Calculated properties

With HSE06, we obtain for the point defect Ag_Pd in PdSiSr (space group P2₁3, No. 198) (1 in 16) a density of electronic states g(E) within roughly 0.4 eV on either side of the Fermi level of 0.242 states/eV per atom. With PBEsol, we obtain for PdRuV₆ (space group Pm-3, No. 200) a density of electronic states g(E) within roughly 0.4 eV on either side of the Fermi level of 0.953 states/eV per atom. Calculations on PuNTe (space group P4/nmm) with r2SCAN+D3(BJ) yield a density of electronic states g(E) within roughly 0.4 eV on either side of the Fermi level of 0.743 states/eV per atom, an electron spin polarization in an energy window around EF of 46.03 % and a maximum spin magnetic moment on a single atom of 3.541 Bohr magnetons. With r2SCAN, we obtain for Si substituting for As in Ta5As2P3 (space group P-6m2) (1 in 6) (remark: doubtful) a density of electronic states g(E) within roughly 0.4 eV on either side of the Fermi level of 0.279 states/eV per atom. Calculations on the point defect Li_Ga (site 1 of 5) in Ga₅In₄Zn (space group P1, No. 1) (1 in 15) with PBEsol yield a density of electronic states g(E) within roughly 0.4 eV on either side of the Fermi level of 0.398 states/eV per atom. With r2SCAN, we obtain for Cu₈NiPd₃Si₄ (space group Immm, No. 71) a density of electronic states g(E) within roughly 0.4 eV on either side of the Fermi level of 0.315 states/eV per atom. Calculations on the point defect Sn_Hf in B₂Hf (space group P-3m1, No. 164) (1 in 18) with TM yield a density of electronic states g(E) within roughly 0.4 eV on either side of the Fermi level of 0.115 states/eV per atom. Calculations on the neutral point defect V_Ag in Ag₃Mg₃Pd₂ (space group P-62m, No. 189) (24-atom cell) with r2SCAN yield a density of electronic states g(E) within roughly 0.4 eV on either side of the Fermi level of 0.309 states/eV per atom. Calculations on Br₆Ta₂Zn (space group C2/m, No. 12) with r2SCAN+D3(BJ) (remark: doubtful: the average over energy may be far from the value at the Fermi level itself, and can even change the other way) yield a density of electronic states g(E) within roughly 0.4 eV on either side of the Fermi level of 0.391 states/eV per atom. With SG4, we obtain for a neutral Ag vacancy (5-fold site) in Ba2MgAg3Sn4 (space group P-4m2) (30-atom cell) a density of electronic states g(E) within roughly 0.4 eV on either side of the Fermi level of 0.479 states/eV per atom. With HSE06, we obtain for AuBaMg₂Si (space group I4mm, No. 107) a density of electronic states g(E) within roughly 0.4 eV on either side of the Fermi level of 0.351 states/eV per atom. With r2SCAN, we obtain for the neutral point defect Ru_Ti in B₂RuTi₂ (space group P4/mbm, No. 127) (30-atom cell) a density of electronic states g(E) within roughly 0.4 eV on either side of the Fermi level of 0.382 states/eV per atom. Calculations on Pb substituting for Mo (next to 2 Cu, 8 Mo and 4 Ru) in Mo2RuCu (space group P4mm) (1 in 16) with PBEsol yield a density of electronic states g(E) within roughly 0.4 eV on either side of the Fermi level of 0.965 states/eV per atom. With r2SCAN, we obtain for the neutral point defect Caᵢ in Ca₂CoPt₃Si₄ (space group P-4m2, No. 115) (30-atom cell) a density of electronic states g(E) within roughly 0.4 eV on either side of the Fermi level of 0.393 states/eV per atom, an electron spin polarization in an energy window around EF of 2.17 % and a maximum spin magnetic moment on a single atom of 0.903 Bohr magnetons. With optB88-vdW, we obtain for Co substituting for Ni (site 3 of 4) in MnFe4PdNi4 (space group P4mm) (25% Co) a density of electronic states g(E) within roughly 0.4 eV on either side of the Fermi level of 1.064 states/eV per atom, an electron spin polarization in an energy window around EF of -29.74 %, a net spin magnetic moment per cell of 17.52 Bohr magnetons and a maximum spin magnetic moment on a single atom of 3.211 Bohr magnetons. With LDA, we obtain for the neutral point defect Fe_Nb in Co₄FeNb (space group F-43m, No. 216) (24-atom cell) a density of electronic states g(E) within roughly 0.4 eV on either side of the Fermi level of 1.362 states/eV per atom, an electron spin polarization in an energy window around EF of -50.69 %, a net spin magnetic moment per cell of 32.18 Bohr magnetons and a maximum spin magnetic moment on a single atom of 2.756 Bohr magnetons. Calculations on Re substituting for Ta in theta-TaN (space group P-6m2) (1 in 18) with r2SCAN yield a density of electronic states g(E) within roughly 0.4 eV on either side of the Fermi level of 0.139 states/eV per atom. Measurements on GaGeMn (P4/nmm) find an ordered moment of 1.66 μB (Cu2Sb type, for Mn, M(I) site). Calculations on GaGeMn (space group P4/nmm, No. 129) with PBEsol+SOC yield a density of electronic states g(E) within roughly 0.4 eV on either side of the Fermi level of 0.598 states/eV per atom, a maximum spin magnetic moment on a single atom of 1.757 Bohr magnetons and a maximum absolute site-resolved orbital moment m_orb of 0.021 Bohr magnetons. Calculations on PdPt2Si2 (space group P4/mbm) with mBEEF yield a density of electronic states g(E) within roughly 0.4 eV on either side of the Fermi level of 0.154 states/eV per atom. With HISS, we obtain for the neutral point defect V_Ir in AlIr₂TiY (space group I-4m2, No. 119) (25-atom cell) a density of electronic states g(E) within roughly 0.4 eV on either side of the Fermi level of 0.527 states/eV per atom. With vdW-DF-cx, we obtain for the point defect Ag_Cu (4-fold site) in Al₄Cu₃La₂Pd (space group C222, No. 21) (1 in 9) a density of electronic states g(E) within roughly 0.4 eV on either side of the Fermi level of 0.656 states/eV per atom. With TM, we obtain for the neutral point defect V_Ta in MgPd₆Ta (space group P4/mmm, No. 123) (32-atom cell) a density of electronic states g(E) within roughly 0.4 eV on either side of the Fermi level of 0.784 states/eV per atom. With HSE06, we obtain for Ti4ZnN3 (space group P63/mmc) a density of electronic states g(E) within roughly 0.4 eV on either side of the Fermi level of 0.347 states/eV per atom, a polycrystalline shear modulus in the Voigt-Reuss-Hill approximation of 136.5 GPa, a VRH Young's modulus of 335.2 GPa, an elastic tensor component C11 of 427.5 GPa, an elastic tensor component C12 of 102.2 GPa and an elastic tensor component C13 of 115.2 GPa. Calculations on the point defect K_Sr in Ga₁₀PdSr₂ (space group I4/mmm, No. 139) (1 in 4) with r2SCAN yield a density of electronic states g(E) within roughly 0.4 eV on either side of the Fermi level of 0.272 states/eV per atom. Calculations on the neutral point defect v_Ti in IrTiV₂ (space group P4₂/mmc, No. 131) (32-atom cell) with HSE12s yield a density of electronic states g(E) within roughly 0.4 eV on either side of the Fermi level of 0.601 states/eV per atom. Calculations on the point defect Pd_Au (5-fold site) in AgAu₃La₂Si₄ (space group P-4m2, No. 115) (1 in 12) with SG4 yield a density of electronic states g(E) within roughly 0.4 eV on either side of the Fermi level of 0.344 states/eV per atom. With v2-sregTM, we obtain for Ge substituting for C in Zr3AlC2 MAX phase (space group P63/mmc) (6.25% Ge) a density of electronic states g(E) within roughly 0.4 eV on either side of the Fermi level of 0.305 states/eV per atom. With r2SCAN, we obtain for O₄WZr (space group I4₁/amd, No. 141) a density of electronic states g(E) within roughly 0.4 eV on either side of the Fermi level of 0.657 states/eV per atom. With r2SCAN, we obtain for the point defect Hg_Al (next to 6 Al and 6 Nb) in Al₂C₆HfNb₇ (space group P3m1, No. 156) (12.5% Hg) a density of electronic states g(E) within roughly 0.4 eV on either side of the Fermi level of 0.220 states/eV per atom. Calculations on AgCuHf₂ (space group P4mm, No. 99) with HSE06 yield a density of electronic states g(E) within roughly 0.4 eV on either side of the Fermi level of 0.413 states/eV per atom. With r2SCAN, we obtain for the neutral point defect Pt_Al in AlPt₆Sc (space group P4/mmm, No. 123) (32-atom cell) a density of electronic states g(E) within roughly 0.4 eV on either side of the Fermi level of 0.712 states/eV per atom. Calculations on Ag₁₀CuPd₇ (space group P1, No. 1) (far pair) with r2SCAN+SOC yield a density of electronic states g(E) within roughly 0.4 eV on either side of the Fermi level of 0.334 states/eV per atom.